The reaction [C4H12NSi]* + Ru(PhEt)(Et-chd) → [C4H12NSi]Ru(PhEt)* + Et-chd (Ru(PhEt)(Et-chd) = (1-ethyl-1,4-cyclohexadiene)(ethylbenzene)ruthenium) at a full inhibitor layer of bis(dimethylamino)dimethylsilane (bound by SiMe2(NMe2)2 + H* → SiC4H12N* + C2H7N; 0.7 per nm²) on amorphous SiO₂ with a methylated surface, used as a model of SiOCH, having 2.8 Si-CH₃ and 1.4 OH per square nanometer (lateral cell area: 1.45 nm²) was studied in ωB97M-V//r2SCAN+rVV10 (remark: not checked against measurements; from a constrained structure, not a true saddle; one patch of a glass that a learned potential made; the slab may have a lower form), where its apparent activation energy relative to the separated reactants equals 1.93 eV and its activation energy Ea referenced to the adsorbed state equals 2.76 eV.